First-principles data

GGA-PBEsol run on tetragonal K2GeBr6 (I4/m) (remark: doubtful) finished: reciprocal of the direction-averaged inverse hole effective mass = 1.316 m0